First-principles data

zinc-blende GaP (F-43m), N on P's site next to interstitial H
functional: HSE
(1+/0) level relative to the valence band maximum: 1.34 eV
(1+/0) level's depth below the conduction band minimum: 0.89 eV
(0/1-) level relative to the valence band maximum: 1.82 eV
(0/1-) level's depth below the conduction band minimum: 0.41 eV

BiZn2VO6 (No. 2), vanadium on the zinc site, 2i site at (0.28, 0.39, 0.67)
functional: r²SCAN with HSE06 band edges
(0/1-) level relative to the valence band maximum: 3.34 eV
(0/1-) level's depth below the conduction band minimum: 0.70 eV

Zn2SnSiN4 (No. 31), P_Si
functional: r²SCAN with HSE06 band edges
(1+/0) level relative to the valence band maximum: 2.52 eV
(1+/0) level's depth below the conduction band minimum: 0.03 eV

Y3ScO6 (No. 36), H_i
functional: DD-RSH-CAM
(1+/1-) level relative to the valence band maximum: 4.35 eV
(1+/1-) level's depth below the conduction band minimum: 2.43 eV

CdBeSe2 (No. 33), H_i
functional: HSE
(1+/1-) level relative to the valence band maximum: 1.72 eV
(1+/1-) level's depth below the conduction band minimum: 1.09 eV

SrMgGe (No. 62), H_i
functional: DD-RSH-CAM
(0/1-) level relative to the valence band maximum: 0.00 eV
(0/1-) level's depth below the conduction band minimum: 0.30 eV

Rb2Li14Pb3O14 (No. 71), V_Li, Wyck. 16o, x/a = 0.23, y/b = 0.34, z/c = 0.13
functional: r²SCAN with HSE06 band edges
remark: further charges may be stable
(0/1-) level relative to the valence band maximum: 1.37 eV
(0/1-) level's depth below the conduction band minimum: 2.06 eV

Mg2BrCl3 (R-3m), Ni on Mg's site, site 9e at 0.5 0 0
functional: r²SCAN+rVV10 with HSE06 band edges
(1+/0) level relative to the valence band maximum: 0.73 eV
(1+/0) level's depth below the conduction band minimum: 5.79 eV
(0/1-) level relative to the valence band maximum: 4.66 eV
(0/1-) level's depth below the conduction band minimum: 1.86 eV
(1-/2-) level relative to the valence band maximum: 6.32 eV
(1-/2-) level's depth below the conduction band minimum: 0.20 eV

As2O5 (P212121), Mo on As's site, site 4a at 0.12 0.65 0.9
functional: r²SCAN with HSE06 band edges
(1+/0) level relative to the valence band maximum: 2.70 eV
(1+/0) level's depth below the conduction band minimum: 1.07 eV

BaLaAuSeS2 (Cmcm), Mg on La's site
functional: HSE
(1+/1-) level relative to the valence band maximum: 0.41 eV
(1+/1-) level's depth below the conduction band minimum: 2.02 eV

3C-SiC (F-43m), S on C's site
functional: r²SCAN with HSE06 band edges
remark: further charges may be stable
(2+/1+) level relative to the valence band maximum: 2.01 eV
(2+/1+) level's depth below the conduction band minimum: 0.22 eV

benzenesulfonamide (No. 7), V_H, at (0.93, 0.14, 0.53), Wyckoff 2a
functional: HSE
(1+/0) level relative to the valence band maximum: 0.07 eV
(1+/0) level's depth below the conduction band minimum: 4.85 eV
(0/1-) level relative to the valence band maximum: 3.60 eV
(0/1-) level's depth below the conduction band minimum: 1.33 eV